First-principles data

r2SCAN+rVV10 gives a Hf atom (bonded to 3 N and 5 C, and to O of the surface) of intact adsorbed HfCp(NMe2)3 on Cu$_2$O(111) (clean surface) (coverage 0.81 × 10¹⁴ cm⁻²) (remark: another termination may be more stable; the surface is metastable, as it has a lower form; partly dissociated, with a bond stretched by over 18%) a minimum Hf–N bond length of 2.05 angstrom, a longest Hf–N bond length of 2.45 angstrom, a minimum Hf–C bond length of 2.49 angstrom, a longest Hf–C bond length of 2.56 angstrom, an interatomic distance of the Hf-O bond (adsorbate to substrate) of 2.09 angstrom and a vertical distance above the highest heavy atom of the adsorbate-free surface of 2.1 angstrom.